Experiment gives Pd (fcc, Fm-3m) a mean surface energy of 2.1 J/m². At the PET-MAD-S 1.6 (machine-learned potential) level, the (110) surface of Pd (Fm-3m) (12.3 Å film) shows a surface energy σ of 1.85 J m-2.

In experiments on TiO2 (rutile, P42/mnm), the mean surface energy is 2.2 J/m² (calorimetry). At the SCAN level, the (100) face of titanium(IV) oxide(B) (11.7 Å thick film) (remark: doubtful: it includes the strain energy of another functional's geometry) shows a surface energy σ of 0.91 J m-2.

At the PET-MAD-S 1.6 (machine-learned potential) level, the (010) face of CoTe2 (cobalt ditelluride) (Pnnm) (9.3 Å thick film) shows a surface energy σ of 0.39 J m-2.

According to WC, the (110) face of TiTaSi4 (C2/m) (3.4 Å thick film) (remark: doubtful: it includes the strain energy of another functional's geometry) has a surface energy σ of 2.26 J m-2.